Computed values

1. Ru (P63/mmc), substitutional-interstitial Mo-H pair (Mo on the Ru site), supercell with 96 lattice sites: RPBE on rescaled r²SCAN geometries (remark: not checked against measurements) E_b of the most stable configuration found (E_b > 0 for attraction) 0.041 eV
2. AlRu (Pm-3m), substitutional-interstitial Mn-O pair (Mn on the Al site), CsCl-structured host, 108-site supercell, separation 4.50 Å, disjoint first-neighbour shells, local environment of O: 2 Al, 3 Ru: PBEsol on rescaled r²SCAN geometries (remark: not checked against measurements; the lone Mn would take another site where the host is poor in Ru) binding energy of the complex (positive if association is favoured) 0.035 eV
3. Cu (Fm-3m), substitutional-interstitial Co-N pair (Co on the Cu site), supercell with 108 lattice sites: RPBE on rescaled r²SCAN geometries (remark: not checked against measurements; the functionals find different magnetic states) E_b of the most stable configuration found (E_b > 0 for attraction) 0.655 eV
4. Ir (Fm-3m), Ru-O pair (Ru on Ir's site and O off-centre on a vacant Ir site), 108-site supercell, 1.97 Å apart, on lattice sites 2.72 Å apart, sharing 2 host neighbours, O beside 2 Ir: PBEsol on rescaled r²SCAN geometries (remark: the same calculation in r2SCAN missed its lab check on indium's pairs in Cu and Ag; may include binding to the vacancy beside O) binding energy of the complex (positive if association is favoured) 0.238 eV
5. Mo (Im-3m), N-N pair (interstitial N), 108-site supercell, 3.68 Å apart, sharing 1 host neighbour, each N beside 6 Mo: RPBE on rescaled r²SCAN geometries (remark: not checked against measurements; the interaction reaches far, so further shells and periodic images may matter) binding energy of the complex (positive if association is favoured) 0.294 eV
6. one Hf atom on free-standing monolayer 1H-MoTe2 with O in place of one Te of the upper face: HSE06+rVV10 on r²SCAN+rVV10 geometries (remark: the same calculation in r2SCAN+rVV10 missed its lab check; the atom pulls one of the sheet's from its place) binding strength at the deepest site, measured from the isolated atom (positive if bound) 6.63 eV, energy of the most strongly bound site measured from the adatom state on the pristine sheet -4.42 eV
7. free-standing defect-free H-phase MoS2 monolayer with one Ta adatom, at 2% biaxial tensile strain: rev-vdW-DF2 on r²SCAN+rVV10 geometries (remark: the same calculation in r2SCAN+rVV10 missed its lab check; a lower state that displaces an atom of the sheet isn't counted) binding strength at the deepest site, measured from the isolated atom (positive if bound) 4.59 eV
8. Nb (Im-3m), H_i-N_i defect pair, supercell of 108 sites, pair distance 4.08 Å, 1 shared host neighbour, H with 4 and N with 6 neighbouring Nb: RPBE on rescaled r²SCAN geometries (remark: not checked against measurements; the interaction reaches far, so further shells and periodic images may matter) binding energy of the complex (positive if association is favoured) 0.074 eV
9. Hf adatom on a free-standing GaSe monolayer containing a single top-layer Se vacancy: HSE06+rVV10 on r²SCAN+rVV10 geometries (remark: the same calculation in r2SCAN+rVV10 missed its lab check; a lower state that displaces an atom of the sheet isn't counted) binding strength at the deepest site, measured from the isolated atom (positive if bound) 5.02 eV, energy of the most strongly bound site measured from the adatom state on the pristine sheet -4.06 eV
10. Cd adatom on a free-standing 1T-SnS2 monolayer with a nearest-neighbour S divacancy across the layer, one vacancy in the top and one in the bottom face: r²SCAN+rVV10 (remark: this method missed its lab check) binding strength at the deepest site, measured from the isolated atom (positive if bound) 0.79 eV, E_TS − E_free atom for penetration through the sheet -0.04 eV, formation energy at the most stable site, referenced to bulk Cd 0.54 eV, transition-state energy for passing through the sheet, relative to bulk Cd 1.29 eV, energy of the most strongly bound site measured from the adatom state on the pristine sheet -0.52 eV, energy of the penetration transition state referenced to the adatom on the pristine sheet 0.23 eV
11. NiSi (Pnma), defect complex of As_Si with off-centre N_Ni, isostructural with MnP, 96 sites per supercell, pair at 4.15 Å with a nominal site separation of 3.48 Å, coordination shells sharing no host atoms, 3 silicon and 1 nickel atoms around the nitrogen: PBEsol on rescaled r²SCAN geometries (remark: not checked against measurements; may include binding to the vacancy beside N; the interaction reaches far, so further shells and periodic images may matter) binding energy of the complex (positive if association is favoured) -0.073 eV
12. Rh (Fm-3m), C_i-O_i defect pair, supercell with 108 lattice sites: RPBE on rescaled r²SCAN geometries (remark: not checked against measurements; may not be converged with the cell's size) E_b of the most stable configuration found (E_b > 0 for attraction) 0.025 eV
13. Al2Cu (I4/mcm), substitutional Mn-Mn pair on Cu sites, θ-type cell of 96 sites, r = 2.33 Å (site-to-site 2.40 Å), 4 common host neighbours, ↑↓ moments: r2SCAN (remark: not checked against measurements; the functionals find different magnetic states) binding energy of the complex (positive if association is favoured) 0.212 eV
14. one C atom on freestanding graphene with a di-vacancy: rev-vdW-DF2 on r²SCAN+rVV10 geometries (remark: barely checked against measurements; a lower site may be missing) BE at the most stable site (vs. gas-phase atom, positive if bound) 7.62 eV, ΔE_trap at the deepest site (relative to a pristine-sheet adatom, negative if trapped) -6.28 eV
15. V adatom on a free-standing 1T-TiS2 monolayer with a nearest-neighbour S divacancy across the layer, one vacancy in the top and one in the bottom face: RPBE on r²SCAN+rVV10 geometries (remark: the same calculation in r2SCAN+rVV10 missed its lab check; the empty opening is metastable; a lower state that displaces an atom of the sheet isn't counted) binding strength at the deepest site, measured from the isolated atom (positive if bound) 4.14 eV, energy of the most strongly bound site measured from the adatom state on the pristine sheet 0.27 eV
16. one Se atom on free-standing graphene with a single C vacancy whose 3 rim atoms are replaced by N: RPBE-D3(0) on r²SCAN+rVV10 geometries (remark: barely checked against measurements) BE at the most stable site (vs. gas-phase atom, positive if bound) 1.49 eV
17. one Bi atom on suspended single-layer 1H-MoSe2 with one O substituting for Se on the upper side: rev-vdW-DF2 on r²SCAN+rVV10 geometries (remark: the same calculation in r2SCAN+rVV10 missed its lab check) binding strength at the deepest site, measured from the isolated atom (positive if bound) 0.56 eV, E_TS − E_free atom for penetration through the sheet 4.42 eV, energy of the most strongly bound site measured from the adatom state on the pristine sheet -0.17 eV, energy of the penetration transition state referenced to the adatom on the pristine sheet 4.81 eV
18. one Mg atom on suspended single-layer 1H-MoTe2 with one O substituting for Te on the upper side: HSE06+rVV10 on r²SCAN+rVV10 geometries (remark: the same calculation in r2SCAN+rVV10 missed its lab check) binding strength at the deepest site, measured from the isolated atom (positive if bound) 1.30 eV, E_TS − E_free atom for penetration through the sheet 1.17 eV, energy of the most strongly bound site measured from the adatom state on the pristine sheet -0.92 eV, energy of the penetration transition state referenced to the adatom on the pristine sheet 1.55 eV
19. single Hf atom on Se-deficient freestanding monolayer 1T-HfSe2, one Se atom removed from the top surface: rev-vdW-DF2 on r²SCAN+rVV10 geometries (remark: the same calculation in r2SCAN+rVV10 missed its lab check; a site away from the opening is lower) binding strength at the deepest site, measured from the isolated atom (positive if bound) 4.80 eV, energy of the most strongly bound site measured from the adatom state on the pristine sheet -0.12 eV
20. isolated In atom on suspended defect-free single-layer h-BN, strained 2% biaxially in tension: RPBE on r²SCAN+rVV10 geometries (remark: the same calculation in r2SCAN+rVV10 missed its lab check) binding strength at the deepest site, measured from the isolated atom (positive if bound) -0.10 eV, E_TS − E_free atom for penetration through the sheet 9.01 eV
21. atomic bromine (one atom) on free-standing pristine ML 1H-MoS2: HSE06-D3(BJ) on r²SCAN+rVV10 geometries (remark: barely checked against measurements) BE at the most stable site (vs. gas-phase atom, positive if bound) 0.74 eV, deepest-site binding energy relative to ½ Br2 (negative if favourable) 0.41 eV